First-principles data

crystal & symmetry & functional & result \\
\hline
La$_2$Pt$_2$Au$_3$ & C2/m & DFT (r2SCAN) & closest Pt–Pt contact distance 2.67 Å; minimum Pt–Au interatomic distance 2.80 Å; minimum La–Pt interatomic distance 2.95 Å \\
Tl$_2$HgPdF$_6$ & Fm-3m & DFT (r2SCAN) & minimum Pd–F interatomic distance 2.14 Å; minimum Hg–F interatomic distance 2.27 Å; minimum Tl–F interatomic distance 3.12 Å \\
C$_{15}$H$_{18}$FeLiN & P-1 & r2SCAN+rVV10 & minimum C–H interatomic distance 1.08 Å; closest C–C contact distance 1.43 Å; minimum C–N interatomic distance 1.46 Å; minimum Fe–C interatomic distance 1.99 Å; minimum Li–N interatomic distance 2.06 Å \\
PrMoO$_4$ & C2/c & r2SCAN+U & minimum Mo–O interatomic distance 1.85 Å; minimum Pr–O interatomic distance 2.42 Å \\
BaRhPdAs$_2$ & I-4m2 & DFT (r2SCAN) & minimum Pd–As interatomic distance 2.48 Å; minimum Rh–As interatomic distance 2.48 Å; minimum Ba–As interatomic distance 3.51 Å \\
CaPdSb & P-6m2 & DFT (r2SCAN) & minimum Pd–Sb interatomic distance 2.66 Å; minimum Ca–Pd interatomic distance 3.27 Å \\
Ba$_2$CuTaO$_6$ & Fm-3m & DFT (r2SCAN) & minimum Ta–O interatomic distance 1.99 Å; minimum Cu–O interatomic distance 2.04 Å; minimum Ba–O interatomic distance 2.85 Å \\
Sm$_6$IrO$_{12}$ & R-3 & DFT (r2SCAN) & minimum Ir–O interatomic distance 1.95 Å; minimum Sm–O interatomic distance 2.26 Å \\
GdCo$_3$P$_2$ & Pmmn & DFT (r2SCAN) & minimum Co–P interatomic distance 2.15 Å; minimum Gd–P interatomic distance 2.81 Å \\
CaRh$_2$Zn$_4$ & P4$_2$/mnm & DFT (r2SCAN) & minimum Rh–Zn interatomic distance 2.52 Å; minimum Ca–Rh interatomic distance 2.92 Å \\
Sc$_3$MgFe & Pmma & DFT (r2SCAN) & minimum Sc–Fe interatomic distance 2.71 Å; closest Mg–Mg contact distance 3.14 Å \\
Cu4Au5Zn4 & I4/m & DFT (r2SCAN) & closest Cu–Cu contact distance 2.53 Å; minimum Au–Zn interatomic distance 2.58 Å \\